Simulation summary

* SnInSc$_6$C$_2$ in #225: PET-OMat-S (machine-learned potential) mean atomic volume 19 Å³/atom